Calculated properties

Formula; Space group; System; Method; Remark; Surface energy γ [J/m^2]; experimental value
6H-SiC; -; (21-30) slab; DFT-r2SCAN; -; 3.30; SiC (phase not stated): mean surface energy = 2.8 J/m² (ceramic)
AgBiS; Pnma; (201) surface; r2SCAN+rVV10; perhaps lowered by a distortion; 0.44; -
hexagonal Li₂O; #189; (10-10) slab; DFT-r2SCAN; -; 0.69; -
orthorhombic ZnHgS₂; #33; (320) slab; r2SCAN+rVV10; -; 0.47; -
tetragonal Sn₂Fe; #140; (112) slab; DFT-r2SCAN; -; 0.82; -
cubic Hg₂SiOF₆; #227; (110) slab; DFT-r2SCAN; -; 0.30; -
hexagonal IrMnB; #189; (11-21) slab; DFT-r2SCAN; -; 1.81; -
monoclinic CsIO₃; #11; (001) slab, different surface termination; DFT-r2SCAN; -; 0.14; -
rhombohedral Nb₈TaGe; #166; (11-20) slab; DFT-r2SCAN; -; 2.18; -
orthorhombic Ni₂BaGe; #59; (001) slab, non-spin-polarized; DFT-r2SCAN; -; 0.54; -
MgBeB4C4; Cm; (100) surface; DFT-r2SCAN; may be polar; 1.48; -
triclinic Fe₆CaO₁₀; #2; (1-20) slab; r2SCAN+U; -; 1.25; -
tetragonal Ti₃Zn₂O₈; #81; (210) slab; DFT-r2SCAN; may be polar; 0.86; -
monoclinic TlNaBr₄; #14; (010) slab; r2SCAN+rVV10; -; 0.14; -
tetragonal Al₂GaMnAs₄; #121; (110) slab; DFT-r2SCAN; -; 0.75; -
Co6Al19; C2/m; (20-1) surface, no spin; DFT-r2SCAN; -; 1.41; -
PbPo; Fm-3m; (210) surface; r2SCAN+rVV10; -; 0.39; -
WMoS8; Pc; (010) surface; r2SCAN+D4; -; 0.84; -
HfPt6In; Fm-3m; (211) surface; DFT-r2SCAN; -; 2.07; -
CdPo; P63mc; (21-30) surface; DFT-r2SCAN; -; 0.18; -
tetragonal Ag₂Pm₃; #123; (105) slab; DFT-r2SCAN; -; 0.95; -
tetragonal Cu₂BaS₂; #141; (101) slab; DFT-r2SCAN; -; 0.45; -
rhombohedral AlMn₃Th₂; #166; (0001) slab; DFT-r2SCAN; -; 1.60; -
tetragonal AlZn₂Co₂; #139; (001) slab; r2SCAN+rVV10; -; 1.14; -